Relaxed structures from a DFT study of Fe on Al's site in Al7BN8 (Cm)

They can include metastable forms and reference structures, such as a clean host or a free molecule. Learned potentials proposed many of the starting structures, and made any amorphous part.

A periodic cell (Al41B6FeN48, charge +2, net moment 3 μB), relaxed in DD-RSH-CAM with forces of up to 0.10 eV/Å left:
96
Lattice="9.7657 0 0.0055 4.8829 -9.1373 0.0027 -0.0177 0 -10.5579" pbc="T T T"
N 3.121 -0.034 -10.554
Al 9.923 -9.134 -10.537
Al 9.8 -6.084 -10.489
N 12.967 -6.105 -10.543
Al 9.893 -3.064 -10.527
N 8.014 -3.04 -10.538
N 7.922 -6.029 -10.362
N 10.451 -7.602 -9.654
Al 12.311 -7.596 -9.659
N 5.466 -7.638 -9.646
Fe 7.452 -7.621 -9.624
Al 2.525 -4.619 -9.639
N 10.416 -4.582 -9.608
N 5.502 -4.523 -9.633
Al 7.358 -1.552 -9.646
Al 2.468 -1.518 -9.636
N 5.466 -1.542 -9.627
N 10.366 -1.504 -9.625
Al 7.379 -4.455 -9.547
Al 9.97 -7.547 -7.881
N 8.091 -7.358 -7.921
Al 4.963 -4.573 -7.854
Al 9.795 -1.581 -7.861
Al 5 -7.626 -7.786
N 12.858 -7.52 -7.81
N 3.063 -4.718 -7.788
Al 9.847 -4.548 -7.843
N 7.897 -1.63 -7.797
Al 4.957 -1.497 -7.841
N 7.921 -4.311 -7.74
N 2.998 -1.424 -7.74
N 10.405 -9.101 -7.005
N 5.564 -6.088 -6.993
N 10.653 -6.057 -6.994
B 12.249 -6.045 -6.964
Al 7.389 -5.931 -6.977
Al 2.489 -3.124 -6.952
N 5.693 -3.027 -7.008
B 7.341 -3.007 -6.986
N 10.427 -3.05 -6.972
N 0.848 -0.082 -6.981
Al 7.374 0 -6.983
B 2.316 -0.428 -6.788
N 12.75 -6.098 -5.396
N 7.855 -3.023 -5.388
N 2.948 -0.084 -5.435
Al 4.873 -6.09 -5.28
N 8.014 -6.094 -5.272
Al 9.895 -6.095 -5.259
Al 9.749 -3.056 -5.262
Al 4.999 -3.046 -5.259
Al 4.877 -0.017 -5.292
N 7.99 -0.006 -5.254
N 3.121 -3.074 -5.237
Al 0.081 -0.032 -5.225
Al 7.347 -7.609 -4.46
N 10.346 -7.65 -4.363
Al 12.235 -7.654 -4.374
N 5.482 -7.609 -4.387
Al 2.48 -4.559 -4.353
N 5.494 -4.593 -4.373
Al 7.367 -4.582 -4.415
N 5.474 -1.501 -4.357
Al 7.354 -1.491 -4.356
N 10.367 -4.558 -4.345
Al 2.476 -1.622 -4.314
N 10.37 -1.564 -4.337
Al 4.924 -7.656 -2.615
Al 9.839 -7.593 -2.581
N 7.883 -7.457 -2.585
N 7.89 -4.754 -2.557
Al 9.843 -4.607 -2.571
Al 4.927 -4.532 -2.611
Al 4.954 -1.538 -2.577
Al 9.823 -1.534 -2.57
N 12.784 -7.757 -2.526
N 3.023 -4.45 -2.509
N 3.033 -1.657 -2.504
N 7.907 -1.409 -2.515
B 7.235 -6.102 -2.148
N 5.736 -6.099 -1.828
N 10.413 -6.101 -1.677
Al 12.264 -6.107 -1.691
B 2.444 -3.061 -1.704
N 5.536 -3.055 -1.717
Al 7.366 -3.066 -1.693
N 10.58 -3.061 -1.726
N 0.654 -0.004 -1.734
Al 2.482 -0.003 -1.728
N 5.695 0.001 -1.743
B 7.338 -0.01 -1.739
N 2.985 -3.055 -0.114
N 7.878 -0.011 -0.137
Al 5.102 -6.031 -0.037
Al 4.881 -3.036 -0.001
Al 9.758 -0.062 -0.034

A periodic cell (Al41B6FeN48, charge +3, net moment 2 μB), relaxed in HSE06 with forces of up to 0.27 eV/Å left:
96
Lattice="9.7657 0 0.0055 4.8829 -9.1373 0.0027 -0.0177 0 -10.5579" pbc="T T T"
Al 9.97 -9.111 -10.528
N 7.99 -9.015 -10.471
Al 9.86 -6.099 -10.502
N 12.97 -6.096 -10.544
N 8.01 -3.065 -10.545
Al 9.895 -3.054 -10.53
N 7.915 -6.133 -10.343
Al 7.365 -1.551 -9.652
N 5.641 -7.617 -9.636
N 10.478 -7.592 -9.644
Al 12.334 -7.591 -9.648
Fe 7.453 -7.54 -9.583
Al 2.526 -4.605 -9.637
N 10.399 -4.588 -9.616
N 5.5 -4.529 -9.639
Al 2.456 -1.486 -9.586
N 5.457 -1.536 -9.633
N 10.361 -1.492 -9.617
Al 7.353 -4.44 -9.534
N 8.009 -7.489 -8.002
Al 9.977 -7.579 -7.886
Al 4.947 -4.585 -7.854
Al 9.784 -1.585 -7.851
Al 5.011 -7.647 -7.798
N 12.875 -7.539 -7.817
N 3.045 -4.728 -7.785
Al 9.847 -4.552 -7.842
N 7.926 -4.354 -7.757
N 7.885 -1.656 -7.8
Al 4.955 -1.513 -7.838
N 3.001 -1.429 -7.73
N 10.401 -9.114 -7.006
N 5.557 -6.103 -7.002
N 10.628 -6.074 -7.007
B 12.239 -6.053 -6.967
Al 7.371 -5.961 -6.997
N 10.423 -3.057 -6.972
N 5.693 -3.045 -7.015
B 7.332 -3.013 -6.985
N 0.844 -0.091 -6.975
Al 7.377 -0.009 -6.988
Al 2.486 -3.125 -6.941
B 2.313 -0.432 -6.78
N 12.734 -6.1 -5.407
N 7.849 -3.03 -5.404
N 2.948 -0.089 -5.429
Al 4.861 -6.099 -5.287
N 8.018 -6.12 -5.307
Al 9.9 -6.101 -5.262
Al 4.998 -3.051 -5.259
Al 9.748 -3.056 -5.258
Al 4.875 -0.025 -5.288
N 7.987 -0.015 -5.257
N 3.12 -3.07 -5.224
Al 0.077 -0.037 -5.223
Al 7.341 -7.622 -4.472
N 10.347 -7.656 -4.368
Al 12.233 -7.658 -4.378
N 5.477 -7.61 -4.386
N 5.49 -4.605 -4.378
Al 7.365 -4.594 -4.444
N 5.472 -1.506 -4.353
Al 7.353 -1.497 -4.356
Al 2.475 -4.558 -4.349
N 10.36 -4.562 -4.347
Al 2.477 -1.616 -4.296
N 10.369 -1.567 -4.326
Al 4.915 -7.651 -2.617
Al 9.845 -7.592 -2.593
N 7.885 -7.441 -2.595
N 7.888 -4.757 -2.573
Al 9.843 -4.593 -2.574
Al 4.923 -4.524 -2.615
Al 4.959 -1.529 -2.572
Al 9.821 -1.523 -2.561
N 12.78 -7.752 -2.526
N 3.018 -4.428 -2.5
N 3.035 -1.624 -2.459
N 7.905 -1.399 -2.509
B 7.22 -6.095 -2.207
N 5.744 -6.094 -1.831
N 5.54 -9.125 -1.718
Al 7.358 -9.086 -1.728
N 10.577 -9.126 -1.735
N 10.411 -6.097 -1.686
Al 12.271 -6.097 -1.697
N 5.535 -3.051 -1.716
Al 7.365 -3.064 -1.71
N 10.58 -3.05 -1.723
B 2.44 -3.041 -1.694
B 7.35 -0.003 -1.736
N 2.974 -3.009 -0.098
N 7.895 -0.005 -0.134
Al 5.096 -6.042 -0.041
Al 4.873 -3.031 -0.006
Al 9.781 -0.034 -0.016

A periodic cell (Al41B6FeN48, charge -3, net moment 4 μB), relaxed in HSE06 with forces of up to 0.16 eV/Å left:
96
Lattice="9.7657 0 0.0055 4.8829 -9.1373 0.0027 -0.0177 0 -10.5579" pbc="T T T"
Al 0.001 -0.002 -10.555
Al 5.027 -6.104 -10.528
Al 9.703 -6.101 -10.497
N 12.893 -6.081 -10.538
Al 4.879 -3.054 -10.544
N 8.005 -3.079 -10.516
Al 9.88 -3.061 -10.519
Al 5.002 -0.003 -10.526
N 5.349 -7.651 -9.636
N 10.423 -7.614 -9.636
Al 12.308 -7.59 -9.629
Al 7.416 -4.673 -9.585
Al 2.497 -4.604 -9.636
N 10.4 -4.582 -9.635
N 5.497 -4.547 -9.64
N 5.5 -1.559 -9.629
Al 7.376 -1.578 -9.635
Al 2.493 -1.463 -9.649
N 10.371 -1.509 -9.635
Fe 7.488 -7.432 -9.514
Al 4.994 -7.608 -7.857
Al 9.74 -7.549 -7.876
Al 9.727 -4.652 -7.881
Al 4.998 -4.576 -7.854
Al 9.827 -1.559 -7.852
Al 4.93 -1.487 -7.856
N 12.822 -7.464 -7.757
N 3.069 -4.719 -7.792
N 7.912 -1.572 -7.795
N 3.025 -1.48 -7.801
N 7.843 -4.224 -7.714
N 7.893 -7.953 -7.596
Al 7.466 -6.11 -7.186
N 10.409 -9.105 -6.996
Al 12.245 -9.093 -6.974
N 5.58 -6.09 -6.997
N 10.664 -6.094 -6.982
B 12.246 -6.108 -6.998
Al 2.478 -3.099 -6.994
N 10.4 -3.097 -7.005
N 5.673 -2.998 -6.996
B 7.321 -2.985 -6.991
N 0.798 -0.046 -6.989
B 2.445 -0.042 -6.953
N 12.783 -6.096 -5.367
N 7.851 -2.996 -5.381
Al 9.747 -9.132 -5.284
Al 4.912 -6.094 -5.297
N 8.021 -6.083 -5.325
Al 9.894 -6.096 -5.276
N 3.113 -3.065 -5.252
Al 9.748 -3.062 -5.29
Al 4.991 -3.033 -5.259
N 2.968 -0.066 -5.34
Al 0.115 -0.015 -5.254
N 12.884 -9.131 -5.233
N 5.504 -7.599 -4.368
Al 7.392 -7.583 -4.422
N 10.384 -7.638 -4.352
Al 12.265 -7.636 -4.35
Al 2.498 -4.557 -4.362
N 5.495 -4.583 -4.371
Al 7.38 -4.592 -4.438
N 10.384 -4.553 -4.352
Al 2.479 -1.587 -4.34
N 10.36 -1.568 -4.345
N 5.483 -1.492 -4.344
Al 7.367 -1.482 -4.342
Al 4.97 -7.625 -2.585
Al 9.836 -7.603 -2.571
N 7.928 -7.506 -2.588
N 7.92 -4.659 -2.611
Al 4.96 -4.559 -2.588
Al 9.833 -4.593 -2.573
Al 4.947 -1.533 -2.562
Al 9.839 -1.522 -2.564
N 12.815 -7.745 -2.511
N 3.043 -4.448 -2.521
N 3.029 -1.683 -2.513
N 7.921 -1.397 -2.5
N 5.698 -6.085 -1.768
B 7.357 -6.057 -1.769
Al 7.397 -9.12 -1.689
N 10.43 -6.098 -1.7
Al 12.265 -6.096 -1.686
Al 7.394 -3.072 -1.688
N 10.592 -3.054 -1.727
B 2.467 -3.044 -1.703
N 5.549 -3.049 -1.715
N 0.669 -0.004 -1.729
N 5.723 -0.005 -1.738
B 7.346 -0.02 -1.697
N 7.886 -5.991 -0.365
N 2.994 -3.055 -0.133
N 7.872 -0.029 -0.144
N 3.184 -0.056 -0.023

A periodic cell (Al41B6FeN48, charge +3, net moment 2 μB), relaxed in DD-RSH-CAM with forces of up to 0.14 eV/Å left:
96
Lattice="9.7657 0 0.0055 4.8829 -9.1373 0.0027 -0.0177 0 -10.5579" pbc="T T T"
Al 9.937 -9.122 -10.537
Al 9.887 -6.068 -10.511
N 12.955 -6.099 -10.547
Al 9.888 -3.059 -10.531
N 8.006 -3.026 -10.543
N 3.095 -0.02 -10.543
N 8.004 -6.003 -10.28
N 5.479 -7.658 -9.654
Al 12.32 -7.596 -9.658
Al 7.354 -1.539 -9.651
Fe 7.427 -7.632 -9.598
N 10.449 -7.591 -9.646
Al 2.537 -4.607 -9.633
N 10.428 -4.572 -9.605
N 5.497 -4.531 -9.643
Al 2.45 -1.526 -9.621
N 5.454 -1.537 -9.632
N 10.356 -1.504 -9.625
Al 7.353 -4.399 -9.54
Al 10.032 -7.56 -7.856
N 8.146 -7.333 -7.911
Al 4.96 -4.585 -7.854
Al 9.792 -1.587 -7.862
Al 4.986 -7.64 -7.789
N 12.851 -7.532 -7.814
N 3.065 -4.721 -7.783
Al 9.861 -4.547 -7.841
N 7.935 -4.342 -7.754
N 7.893 -1.649 -7.799
Al 4.956 -1.507 -7.842
N 2.998 -1.423 -7.737
N 10.413 -9.12 -7.002
N 5.564 -6.105 -6.998
N 10.66 -6.05 -6.988
B 12.251 -6.036 -6.952
N 10.428 -3.05 -6.972
N 5.695 -3.041 -7.014
B 7.333 -3.004 -6.981
N 0.853 -0.084 -6.981
Al 7.38 -0.017 -6.98
Al 7.378 -5.927 -6.945
Al 2.489 -3.127 -6.946
B 2.307 -0.455 -6.771
N 12.751 -6.098 -5.398
N 7.853 -3.025 -5.401
N 2.948 -0.088 -5.438
Al 4.871 -6.095 -5.28
N 8.012 -6.092 -5.257
Al 9.894 -6.095 -5.255
Al 9.751 -3.055 -5.263
Al 4.998 -3.049 -5.26
Al 4.877 -0.024 -5.292
N 7.992 -0.011 -5.256
N 3.122 -3.073 -5.235
Al 0.081 -0.034 -5.221
Al 7.342 -7.616 -4.469
N 10.342 -7.654 -4.37
Al 12.231 -7.657 -4.382
N 5.48 -7.611 -4.384
Al 2.478 -4.557 -4.355
N 5.492 -4.597 -4.372
Al 7.362 -4.575 -4.419
N 5.472 -1.505 -4.359
Al 7.35 -1.492 -4.359
N 10.365 -4.556 -4.348
Al 2.473 -1.627 -4.308
N 10.368 -1.566 -4.335
Al 4.918 -7.665 -2.616
Al 9.84 -7.594 -2.592
N 7.879 -7.45 -2.585
N 7.887 -4.759 -2.555
Al 9.846 -4.601 -2.578
Al 4.926 -4.522 -2.612
Al 4.952 -1.536 -2.581
Al 9.816 -1.535 -2.571
N 12.781 -7.758 -2.531
N 3.024 -4.445 -2.51
N 3.031 -1.651 -2.494
N 7.901 -1.405 -2.519
B 7.216 -6.1 -2.225
N 5.751 -6.1 -1.822
Al 7.348 -9.135 -1.735
N 10.567 -9.132 -1.742
N 10.42 -6.1 -1.696
Al 12.271 -6.105 -1.707
B 2.438 -3.06 -1.707
N 5.533 -3.051 -1.716
Al 7.36 -3.055 -1.699
N 10.576 -3.061 -1.726
N 0.644 -0.006 -1.73
B 7.333 -0.008 -1.747
N 2.98 -3.044 -0.113
N 7.861 -0.007 -0.141
Al 5.075 -6.04 -0.04
Al 4.871 -3.031 -0.007
Al 9.741 -0.063 -0.033
